Calculated properties

According to HSE06, BeAg2GeS4 (space group I-4) (remark: doubtful: two programs disagree under PBEsol) has an optical constant k at λ = 589 nm of 0.000.
At the HSE06 level, orthorhombic Ca2SiTe4 (space group Imma) (Imma order with 46% unlike pairs) shows a DOS within ~0.4 eV of EF of 0.297 states/eV per atom.
According to LDA, rhombohedral Pb2Hg3S4Se (space group R3m) (remark: doubtful: it includes the strain energy of another functional's geometry) has an enthalpy of formation of -0.36 eV per atom.
According to LAK, trigonal Ge3SSe2Te3 (space group P3m1) (remark: doubtful: it includes the strain energy of another functional's geometry) has an enthalpy of formation of 0.13 eV per atom.
At the r2SCANh level, monoclinic TlAgCdS2 (space group P2/c) shows a calculated electronic band gap of 2.04 eV.
According to PBEsol, tetragonal NbMnNi2 (space group I4/mmm) (on the lattice of MoMnNi2) has a total magnetic moment per atom of 0.52 μB/atom.
At the r2SCAN+D3(BJ) level, triclinic C9H8BrNO2 (space group P-1) (at 2 GPa) (remark: doubtful: the cell isn't fully relaxed) shows a harmonic average of the effective mass of holes over crystal directions of 1.118 m_e.
According to r2SCAN, monoclinic Hf4FeCuP2 (space group Pm) (+1% uniaxial strain along [001]) has a maximum distance from Hf to its first-shell neighbors of 2.994 Å and an average strain perpendicular to the loading direction of -0.286 %.
At the M06-HF level, orthorhombic MgB4 (space group Pnma) (+2.4% biaxial strain in the (100) plane) shows a calculated Eg (direct) of 4.551 eV.
At the WC level, hexagonal InGaS3 (space group P61) (-3% uniaxial strain along [0001]) shows a me* of 0.23 m_e.
According to HSE06, Rb2SrCaAsP (space group Pm) (+1.5% uniaxial strain along [100]) has a maximum distance from As to its first-shell neighbors of 3.472 Å and an average strain perpendicular to the loading direction of -0.454 %.
At the PBEsol level, tetragonal CoAu3 (space group I4/mmm) (remark: not the ground state) shows an enthalpy of formation of 0.21 eV per atom.
At the PBEsol level, tetragonal NbNi4 (space group I4/m) shows a lowest zone-centre optic mode frequency (negative when imaginary) of 184.6 cm-1.
At the rev-vdW-DF2 level, orthorhombic AlGaS2Se (space group Cmc21) (-0.8% biaxial strain in the (010) plane) shows a calculated electronic band gap of 2.12 eV.
According to PBEsol, tetragonal Pb3BeS4 (space group P4/mmm) has a cell volume per atom of 23.5 Å^3/atom.
According to r2SCAN+SOC, Ti4AuAl3 (space group P4/mmm) has a DOS within ~0.2 eV of EF of 0.845 states/eV per atom.
At the PBEsol+DMFT level, cubic MoCu3S4 (space group P-43m) shows a maximum dynamically screened moment of a d shell in the paramagnetic state of 0.669 μB, an instantaneous d-shell moment (maximum over sites) of 1.808 μB and a quasiparticle mass enhancement of 1.409.
At the rVV10 level, monoclinic ZrTa2VS8 (space group P2/m) shows a DOS within ~0.4 eV of EF of 0.465 states/eV per atom, a degree of spin polarisation around EF of 34.53 % and a maximum spin magnetic moment on a single atom of 1.478 μB.
At the SevenNet-l3i5 (machine-learned potential) level, WAs2 (space group I4/mcm) shows a cell volume per atom of 17.0 Å^3/atom.
At the HISS level, monoclinic La4Y2Ge3Se3 (space group Cm) shows a calculated electronic band gap of 0.00 eV.
At the optB88-vdW level, NaHSe (space group C2/m) shows an enthalpy of formation of -0.64 eV per atom. As measured, NaHSe (II, R-3m) has a formation enthalpy of -27.8 kcal/mol.
At the MS1 level, orthorhombic In2Al3P4Sb (space group Imm2) shows a cell volume per atom of 24.4 Å^3/atom.
According to AM05, orthorhombic VTe (space group Cmcm) has a maximum spin magnetic moment on a single atom of 2.238 μB.
According to LDA, rhombohedral TiSHCl (space group R3m) (+1.6% biaxial strain in the (0001) plane) has a calculated electronic band gap of 1.10 eV.